ordered Ge₀.₂₅Si₀.₇₅O₂ (space group Cmmm, no. 65)
functional: HSE06+BSE
refractive index at 589 nm with excitons: 1.823

Y₂ScAlO₆ (space group C2/m, no. 12)
functional: HSE06+BSE
refractive index at 589 nm with excitons: 2.146

CaBi₂SnO₆ (space group R3, no. 146), at 6 GPa
functional: HSE06+BSE
refractive index at 589 nm with excitons: 2.578

Ba₂MgAl₂O₆ (space group R3̄m, no. 166)
functional: HSE06+BSE
refractive index at 589 nm with excitons: 2.012